Calculated properties

SiO₂(101) surface (α-cristobalite) bearing 4.9 OH/nm² as single silanols, reaction O-VOCl2* + H2O → O-VCl2(OH)2* (addition across a double bond; following O-H* + VOCl3 → O-VOCl2* + HCl; the grafted V is bonded to one O of the surface), surface supercell of 1.63 nm² by HSE06-D3(BJ)//r2SCAN+rVV10 (remark: not checked against measurements) -> precursor-state adsorption energy before reaction (negative = bound) -0.73 eV, energy of the product relative to the separated reactants 0.51 eV, reaction energy at the most stable site found, from separated reactants to product 0.35 eV
hydroxylated m-HfO₂(-111) termination (per nm²: 2.3 terminal OH, 2.3 μ-OH, 2.3 H₂O), Mo atom (bonded to 2 O and 2 Cl, and to 2 O of the surface) of intact adsorbed MoO2Cl2, θ = 0.76 nm⁻² by r2SCAN ΔSCF on r2SCAN+rVV10 geometries (remark: not checked against measurements; a bond of the surface opens; less sure for a transition metal in a compound) -> initial-state component of the Mo 3d5/2 chemical shift with respect to molybdenum bonded to 2 oxygen and 2 chlorine atoms in gaseous MoO₂Cl₂ -0.17 eV